Calculations on Au2CuIn (space group I4/mmm) with PET-OMAD-S (machine-learned potential) (remark: without LO-TO splitting) yield a highest optical phonon frequency at Γ of 161 cm⁻¹. Calculations on Fe<sub>2</sub>CoNi<sub>3</sub> (space group Cmmm) with MEAM (force field) (remark: without LO-TO splitting) yield a highest optical phonon frequency at Γ of 286 cm⁻¹. With GGA-PBEsol, we obtain for Ga5PAs2Sb2 (space group I-4m2) (remark: without LO-TO splitting) a highest optical phonon frequency at Γ of 329 cm⁻¹. Calculations on RhCo (space group I4<sub>1</sub>/amd) with GGA-PBEsol (remark: without LO-TO splitting) yield a highest optical phonon frequency at Γ of 247 cm⁻¹. With MACE-MPA-0 (machine-learned potential), we obtain for Zr6Ti12O (space group R-3m) (remark: without LO-TO splitting) a highest optical phonon frequency at Γ of 482 cm⁻¹. Calculations on Mg<sub>4</sub>Pt<sub>5</sub>Al (space group P4/mmm) with GGA-PBEsol (remark: without LO-TO splitting) yield a highest optical phonon frequency at Γ of 351 cm⁻¹. With GGA-PBEsol, we obtain for Ti<sub>2</sub>NbGe<sub>6</sub> (space group C222) (remark: without LO-TO splitting) a highest optical phonon frequency at Γ of 285 cm⁻¹. With MACE-MPA-0 (machine-learned potential), we obtain for Rh<sub>6</sub>CoPt<sub>2</sub> (space group C2/m) (remark: without LO-TO splitting) a highest optical phonon frequency at Γ of 207 cm⁻¹. With MACE-MPA-0 (machine-learned potential), we obtain for Ba<sub>2</sub>Pt<sub>6</sub>AlP (space group R-3m) (remark: without LO-TO splitting) a highest optical phonon frequency at Γ of 337 cm⁻¹. With GGA-PBEsol, we obtain for Mn<sub>6</sub>Ga<sub>5</sub>Al (space group Cmmm) (remark: without LO-TO splitting) a highest optical phonon frequency at Γ of 328 cm⁻¹. With GGA-PBEsol, we obtain for Y<sub>4</sub>Ag (space group I4/mmm) (remark: without LO-TO splitting) a highest optical phonon frequency at Γ of 134 cm⁻¹. Calculations on ordered Na<sub>0.5</sub>Li<sub>0.5</sub>BeP (space group P-3m1) with r²SCAN (remark: without LO-TO splitting) yield a highest optical phonon frequency at Γ of 675 cm⁻¹. Calculations on TiIrP (space group P-62m) with GGA-PBEsol (remark: without LO-TO splitting) yield a highest optical phonon frequency at Γ of 424 cm⁻¹. With SevenNet-0 (machine-learned potential), we obtain for Ni<sub>5</sub>Si (space group P-62m) (remark: without LO-TO splitting) a highest optical phonon frequency at Γ of 314 cm⁻¹. Calculations on Y5AuCu4 (space group P4/mmm) with GGA-PBEsol (remark: without LO-TO splitting) yield a highest optical phonon frequency at Γ of 171 cm⁻¹. Calculations on PdAu<sub>3</sub>In (space group Cmcm) with MACE-MPA-0 (machine-learned potential) (remark: without LO-TO splitting) yield a highest optical phonon frequency at Γ of 138 cm⁻¹. With EAM (force field), we obtain for WMo<sub>6</sub> (space group I4/mmm) (remark: without LO-TO splitting) a highest optical phonon frequency at Γ of 247 cm⁻¹. Calculations on CsRhSe2 (space group R3m) with MACE-MPA-0 (machine-learned potential) (remark: without LO-TO splitting) yield a highest optical phonon frequency at Γ of 204 cm⁻¹. With SevenNet-l3i5 (machine-learned potential), we obtain for Ba2Ag (space group P-3m1) (remark: without LO-TO splitting) a highest optical phonon frequency at Γ of 82 cm⁻¹. With SevenNet-l3i5 (machine-learned potential), we obtain for TiPdIn (space group P-62m) (remark: without LO-TO splitting) a highest optical phonon frequency at Γ of 211 cm⁻¹. Calculations on Mg<sub>6</sub>AgAl (space group I4/mmm) with EAM (force field) (remark: doubtful: it relaxed to a cell whose proportions differ from the given one's by over 8%; without LO-TO splitting) yield a highest optical phonon frequency at Γ of 284 cm⁻¹. With MACE-MPA-0 (machine-learned potential), we obtain for TiVAs (space group P4/nmm) (remark: without LO-TO splitting) a highest optical phonon frequency at Γ of 258 cm⁻¹. Calculations on IrK2Cl2Br4 (space group C2/m) with SevenNet-0 (machine-learned potential) (remark: without LO-TO splitting) yield a highest optical phonon frequency at Γ of 296 cm⁻¹. With PET-OMAD-S (machine-learned potential), we obtain for Hf<sub>2</sub>Mo<sub>3</sub>Si<sub>4</sub> (space group P2<sub>1</sub>/c) (remark: without LO-TO splitting) a highest optical phonon frequency at Γ of 433 cm⁻¹. Calculations on NbCr (space group Pm-3m) with MACE-MPA-0 (machine-learned potential) (remark: without LO-TO splitting) yield a highest optical phonon frequency at Γ of 231 cm⁻¹. Calculations on TiTaNb (space group I4mm) with PET-OMAD-S (machine-learned potential) (remark: without LO-TO splitting) yield a highest optical phonon frequency at Γ of 202 cm⁻¹. With GGA-PBEsol, we obtain for Sr<sub>2</sub>V<sub>2</sub>O<sub>7</sub> (space group C2/m) (remark: without LO-TO splitting) a highest optical phonon frequency at Γ of 909 cm⁻¹. With GGA-PBEsol, we obtain for Y2NiF8 (space group C2/m) (remark: without LO-TO splitting) a highest optical phonon frequency at Γ of 586 cm⁻¹. Calculations on TaAu<sub>2</sub>Cu (space group P4/mmm) with PET-OMat-S (machine-learned potential) (remark: without LO-TO splitting) yield a highest optical phonon frequency at Γ of 174 cm⁻¹. With PET-OMAD-S+D3(BJ) (machine-learned potential), we obtain for SiBiTe<sub>3</sub> (space group R-3) (remark: without LO-TO splitting) a highest optical phonon frequency at Γ of 481 cm⁻¹. Calculations on SnTaNbO<sub>6</sub> (space group Cm) with MACE-MPA-0 (machine-learned potential) (remark: without LO-TO splitting) yield a highest optical phonon frequency at Γ of 801 cm⁻¹. Calculations on CoNi<sub>2</sub>Cu<sub>2</sub> (space group P-3m1) with PET-OMat-S (machine-learned potential) (remark: without LO-TO splitting) yield a highest optical phonon frequency at Γ of 283 cm⁻¹.